r2SCAN meta-GGA predicts that La4RuAg (F-43m) has a number of 4d electrons per silver atom in filled states of 9.8 and an Ag 4d-band center vs. EF (occupied states) of -4.67 eV.
HSE06 hybrid DFT predicts that RbYbHfF₇ (Cmcm) has a computed smallest valence-to-conduction band separation at the same k-point of 2.03 eV, a computed Eg (with SOC) of 1.41 eV and a computed lowest direct energy gap with spin–orbit effects of 1.41 eV.
r2SCAN meta-GGA gives Pd6Cu5Bi (Cmmm) a formation energy from the elements of -0.15 eV atom⁻¹.
r2SCAN meta-GGA predicts that Mg₆RhAg₃ (P2₁/m) has a principal component of the electric field gradient at the rhodium site of -1.06 ×10²¹ V/m² and an asymmetry parameter of the electric field gradient at Rh of 0.45.
r2SCAN meta-GGA gives Y₄In₅Ga₂ (P2/m) a spectral width of the hyperbolic regime of 0.00 eV and a mean imaginary part of the interband dielectric function from 800 to 2500 nm of 37.
r2SCAN meta-GGA predicts that La₈InGa₂ (C2/m) has a L* (CIELAB colour) of 85, a CIELAB a* of -1, a colour coordinate b* of 0.00 and a CIELAB chroma of 1.
r2SCAN meta-GGA gives Ti₃ON₃ (I-43m) a L* (CIELAB colour) of 61, a CIELAB a* of -5, a colour coordinate b* of -7 and a CIELAB chroma of 9.
r2SCAN+rVV10 gives Na₅AsS₄Cl₂ (Amm2) an electron mass parallel to the b-axis of 0.96 m0, an electron mass parallel to the a-axis of 1.2 m0 and a c-axis electron effective mass of 4.8 m0.
r2SCAN meta-GGA predicts that ScZrCu₂Sn₂ (P3m1) has a NN Cu–Sn separation of 2.61 angstrom, a NN Zr–Cu separation of 2.79 angstrom and a NN Sc–Cu separation of 2.81 angstrom.
r2SCAN meta-GGA predicts that SrYSn₆ (P4/mmm) has a density of states at the Fermi energy including spin-orbit interaction of 0.42 per eV per atom.
r2SCAN meta-GGA gives Pd₂Sn₄Sb (R-3m) an average atomic basin volume of palladium from Bader analysis of 20.9 Å³, an average atomic basin volume of tin from Bader analysis of 24.1 Å³ and an average atomic basin volume of antimony from Bader analysis of 30.5 Å³.
r2SCAN+rVV10 predicts that Rb₂TaSBr₅ (I4mm) has a pressure coefficient of the band gap dE_g/dP of -84.9 meV/GPa, a computed derivative of the band gap with respect to ln V of 1.49 eV, a computed hydrostatic deformation potential of the lowest direct gap (dE/d ln V) of 1.60 eV and a B of 17.5 GPa.
r2SCAN+rVV10 gives CaAgSbTe₃ (P2₁/m) a conduction-band density-of-states effective mass of 0.63 m0, an effective density of states in the conduction band at 300 K of 1.3e+19 cm^-3, an energy separation to the next conduction band of 0.13 eV, a mh* of 0.88 m0, a mh* (DOS) of 2.3 m0 and a NV (300 K) of 8.7e+19 cm^-3.
r2SCAN+rVV10 gives C13H10BrF3N2O2 (P-1) an energy above hull (E_hull) of 284 meV atom⁻¹, an energy of cohesion of 5.00 eV atom⁻¹ and a crystal density of 1.90 g/cm3.
HSE06 hybrid DFT gives SrEuVO2Br2 (I4mm) a computed smallest valence-to-conduction band separation at the same k-point of 2.39 eV.
r2SCAN+U+rVV10 predicts that KCaTiCl₆ (C2/c) has an absolute value of eQV_zz/h at the calcium nucleus of 1.00 MHz, a frequency of the uppermost Ca NQR line of 0.214 MHz, a principal component of the electric field gradient at the titanium site of 8.84 ×10²¹ V/m², an asymmetry parameter of the electric field gradient at Ti of 0.06, an absolute value of eQV_zz/h at the titanium nucleus of 52.8 MHz and a frequency of the uppermost Ti NQR line of 11.3 MHz.
r2SCAN+rVV10 predicts that C₃₂H₂₂Cd₂N₆O₁₄ (P-1) has an elastic modulus c11 of 32.9 GPa, an elastic modulus c12 of 14.3 GPa, an elastic modulus c13 of 10.2 GPa, an elastic modulus c22 of 46.5 GPa, an elastic modulus c23 of 11.0 GPa and an elastic modulus c33 of 22.9 GPa.
HSE06 hybrid DFT predicts that strontium nickel molybdate (P2₁/c) has a computed smallest valence-to-conduction band separation at the same k-point of 3.51 eV.
r2SCAN meta-GGA gives TiMo₃ (Immm) a formation energy from the elements of -0.13 eV atom⁻¹.
r2SCAN meta-GGA gives Nb4FeP (P4/mcc) an interband contribution to ε2 at 0.5 eV of 93, an interband contribution to ε2 at 0.75 eV of 58, an interband contribution to ε2 at 1 eV of 48, an interband contribution to ε2 at 1.25 eV of 43, an interband contribution to ε2 at 1.5 eV of 36 and an interband contribution to ε2 at 2 eV of 31.
r2SCAN meta-GGA predicts that Ba₂SrTeO₆ (R-3) has an E(VB) − E(VB−1) of 0.04 eV.
r2SCAN meta-GGA predicts that Ti₆RuAs₂ (P-62m) has a NN Ti–Ru separation of 2.48 angstrom and a NN Ti–As separation of 2.65 angstrom.
r2SCAN meta-GGA gives BaAu₂In (R-3m) a L* (CIELAB colour) of 78, a CIELAB a* of 4, a colour coordinate b* of 16 and a CIELAB chroma of 16.
r2SCAN meta-GGA predicts that La₂Pt₈Si (Amm2) has a C_abs/V of a small sphere in water (400–700 nm) of 15 μm²/μm³ and a C_abs/V of a small sphere in water (700–1350 nm) of 3.9 μm²/μm³.